alpha-AgGaO2 (R-3m) was studied in optB86b-vdW, where its effective mass of electrons equals 0.33 m0.
Within GGA-PBEsol, triclinic Ag2AlFeCl6I2 (P1) (1:1 superlattice) is found to have an effective mass of electrons of 3.54 m0.
Within SCAN, tetragonal Sr2OTe (P4/nmm) is found to have an effective mass of electrons of 0.36 m0.
Within HSE, LiLa2AuO2TeS (Pmm2) (1 + 1 superlattice) is found to have an effective mass of electrons of 0.34 m0.
rhombohedral SbGaSe2Te (R3m) was studied in rev-vdW-DF2 (remark: doubtful: the gap is so narrow that the bands may be inverted), where its effective mass of electrons equals 0.36 m0.
Within r²SCAN, tetragonal FrCsPtH2 (I4mm) (1:1 superlattice) is found to have an effective mass of electrons of 0.37 m0.
monoclinic Mg2SiGeO6 (C2/m) (1:1 superlattice) was studied in r²SCAN, where its effective mass of electrons equals 0.38 m0.
In2Se2TeS (Cm) (1 + 1 superlattice) was studied in r²SCAN, where its effective mass of electrons equals 0.49 m0.
Ca2MoSeO8 (P2/c) (2 + 2 superlattice) was studied in r²SCAN, where its effective mass of electrons equals 3.28 m0.
Within BLYP, tetragonal Re2AlGaSi2 (P4mm) (1:1 superlattice) is found to have an effective mass of electrons of 0.61 m0.
orthorhombic Ga2In2PAs3 (Pmm2) was studied in TASK, where its effective mass of electrons equals 0.07 m0.
orthorhombic SnPbSb2O4ICl (Amm2) (1:1 superlattice) was studied in HSE (remark: doubtful: the result may have an error that comes from the set-up or the analysis), where its effective mass of electrons equals 0.44 m0.